Simulation summary

- clean Pt(111) surface, one impact of a neutral 6.8 eV Xe atom, incidence angle 30° from the surface normal, impact parameters 1.38 and 1.12 Å to two top-layer Pt atoms, slab at 0 K: r2SCAN molecular dynamics (remark: not checked against measurements; one trajectory, not a mean) final translational energy E_f of scattered Xe 3.23 eV, percentage of initial kinetic energy retained by the reflected xenon 47.6 %, final polar angle of the scattered Xe atom relative to the surface normal 50 °, scattering angle of reflected Xe relative to the incident direction 101 °